{"formula": "isolated neutral F–Pb atom pair", "case": "lowest-lying electronic state obtained", "xc": "scalar-relativistic r²SCAN", "highest occupied orbital eigenvalue εH at 0.25 Å [eV]": -2.51, "highest occupied orbital eigenvalue εH at 0.3 Å [eV]": -2.61, "highest occupied orbital eigenvalue εH at 0.35 Å [eV]": -3.31, "highest occupied orbital eigenvalue εH at 0.4 Å [eV]": -4.48, "highest occupied orbital eigenvalue εH at 0.45 Å [eV]": -4.89, "highest occupied orbital eigenvalue εH at 0.5 Å [eV]": -4.66}
{"formula": "wurtzite AlN with B on 8.33% of the cation sites", "case": "(0001) film at -2% biaxial strain, one quasi-random Al44B4N48 cell", "xc": "r²SCAN+rVV10", "average effective coordination number of Al": 4.0, "d_mean(Al), bond length [Å]": 1.864, "average effective coordination number of B": 3.9, "d_mean(B), bond length [Å]": 1.641, "average effective coordination number of N": 3.8, "d_mean(N), bond length [Å]": 1.831}
{"formula": "amorphous InGaO_x (In/Ga = 1/5)", "case": "O atom (bonded to 3 Ga; 3.99 Å from the defect) at an O vacancy holding one H (charge -1; as H on metal; the missing O was bonded to 3 Ga; nearest metals Ga at 1.8 Å, Ga at 1.9 Å, Ga at 2.2 Å, Ga at 3.3 Å and Ga at 3.9 Å)", "xc": "DFT-r2SCAN", "remark": "not checked against measurements; a learned potential made the glass; metals trap two of the electrons, and in HSE06 such forms are almost never as stable as charge +1; without the cell's charged background, about 0.2 eV higher per unit of positive charge; with the core hole its sign may differ", "O 1s BE shift (initial state only) vs. mean O BE of the defect-free film [eV]": 0.45, "initial-state oxygen 1s core-electron binding energy minus that of the same atom without the defect [eV]": 0.39}
{"formula": "TiN(111) with a complete NH monolayer at the would-be N positions", "case": "surface Ti atom (bonded to 6 N; 3.5 Å below the surface's top heavy atom; one of 12 alike)", "xc": "r²SCAN on r²SCAN+rVV10 geometries", "remark": "an idealized termination", "Bader effective charge of titanium in the ground state [e]": 1.80, "Bader charge on Ti in the core-hole state, including the charge of the hole [e]": 1.42}